r2SCAN with HSE06 band edges gives the Nb_Ti defect in Ga4TiO8 (C2/m, no. 12) (under the most favorable growth conditions for the defect) (remark: further charges may be stable) a defect formation energy E^f for a mid-gap Fermi level of -1.23 eV.
r2SCAN with HSE06 band edges predicts that Nb on W's site in Sr2ZnWO6 (P21/c) (in the growth that favours it most) (remark: further charges may be stable; The perfect crystal gains by a distortion that a defect or a carrier set off in another calculation, so it is probably unstable at 0 K, and these numbers are for the undistorted form) has a defect formation energy E^f for a mid-gap Fermi level of -0.01 eV.
HSE06 predicts that interstitial Sn in α-SnS (Pnma) has a (4+/3+) CTL above the VBM of 0.16 eV, a (4+/3+) CTL below the CBM of 1.02 eV, a (3+/2+) CTL above the VBM of 0.17 eV, a (3+/2+) CTL below the CBM of 1.01 eV, a (2+/0) CTL above the VBM of 0.77 eV and a (2+/0) CTL below the CBM of 0.41 eV.
r2SCAN with HSE06 band edges gives the Nb_Ti defect in TiSnO4 (I4_1md, no. 109) (under the most favorable growth conditions for the defect) (remark: further charges may be stable) a ΔE_f(q = +1) with the Fermi energy at the VBM of -2.77 eV and a ΔE_f(q = 0) with the Fermi energy at the VBM of 0.46 eV.
HSE06+SOC predicts that the CdSe/In0.75Ga0.25P0.375Sb0.625 heterojunction, pseudomorphic on GaSb(110) has a computed E_g(In0.75Ga0.25P0.375Sb0.625) of 0.434 eV.
r2SCAN with HSE06 band edges gives the Mn_Sc defect in BaAgScS3 (Pnma, no. 62) (under the most favorable growth conditions for the defect) a defect formation energy E^f for a mid-gap Fermi level of 0.21 eV.
r2SCAN gives Mn2Co2Ir2AlSi (P-4m2, no. 115) a modulus of the iridium nuclear quadrupole coupling e²Qq/h of 36.6 MHz and a highest ν_NQR(Ir) of 20.8 MHz.
GW (G0W0@r2SCAN) predicts that iridium(III) sulfide (Ir2S3) (Pbcn, no. 60) has a computed direct gap E_g^dir of 1.47 eV, a computed band gap including spin-orbit coupling of 1.40 eV and a computed direct band gap with SOC of 1.42 eV.
r2SCAN+rVV10 shifted to the HSE06 gap predicts that Rb2K2CdSb2 (R-3m, no. 166) has an α_direct at λ = 589 nm of 3.7 per μm.
r2SCAN predicts that NiPt2Sn4 (C2/m) has a principal component of the electric field gradient at the platinum site of -22.2 ×10²¹ V/m² and an asymmetry parameter of the electric field gradient at Pt of 0.01.
r2SCAN gives Y4C2Bi (Cmcm, no. 63) a heat of formation of -0.63 eV atom⁻¹.
r2SCAN predicts that Sr4GaAl (P4/mmm, no. 123) has a principal component of the electric field gradient at the gallium site of -2.92 ×10²¹ V/m², a modulus of the gallium nuclear quadrupole coupling e²Qq/h of 12.1 MHz, a highest ν_NQR(Ga) of 6.04 MHz, a principal component of the electric field gradient at the aluminum site of -1.29 ×10²¹ V/m², a modulus of the aluminum nuclear quadrupole coupling e²Qq/h of 4.56 MHz and a highest ν_NQR(Al) of 1.37 MHz.
r2SCAN gives Y6RuSn2 (P-62m, no. 189) an average spin moment per Ru atom including induced moments of 0.22 Bohr magnetons.
HSE06+SOC gives electrons in elpasolite K2NaScF6 (Fm-3m) a Seebeck coefficient at 900 K and a carrier concentration of 1e+18 cm⁻³ of -574 μV K⁻¹, a Seebeck coefficient at 900 K and a carrier concentration of 1e+19 cm⁻³ of -378 μV K⁻¹, a Seebeck coefficient at 900 K and a carrier concentration of 1e+20 cm⁻³ of -194 μV K⁻¹ and a Seebeck coefficient at 900 K and a carrier concentration of 1e+21 cm⁻³ of -77 μV K⁻¹.
r2SCAN predicts that the Mössbauer signal from 197Au nuclei in Ba2Sr2PdAu2 (C2/m, no. 12) has a quadrupolar splitting for Au of -0.92 mm/s, a principal component of the electric field gradient at the gold site of -8.66 ×10²¹ V/m² and an asymmetry parameter of the electric field gradient at Au of 0.05.
r2SCAN+rVV10 predicts that Ba2SrAs (R3m, no. 160) has a ⟨q_Bader⟩(Ba) of 1.16 e, a ⟨q_Bader⟩(Sr) of -0.47 e and a ⟨q_Bader⟩(As) of -1.85 e.